Calculated properties

r2SCAN+rVV10 predicts that a surface Ni atom (bonded to 6 Al and 4 Ni, and to 2 C of the adsorbate; 0.1 Å above the adsorbate-free surface's top heavy atom) beside intact adsorbed C2H4 on bare NiAl(110) (coverage 1.08 per nm²) has a shortest bond length Ni-Al of 2.49 Å, a longest bond length Ni-Al of 2.59 Å, a shortest bond length Ni-Ni of 2.94 Å, a longest bond length Ni-Ni of 2.99 Å, a shortest bond length Ni-C (to the adsorbate) of 2.07 Å and a longest bond length Ni-C (to the adsorbate) of 2.08 Å.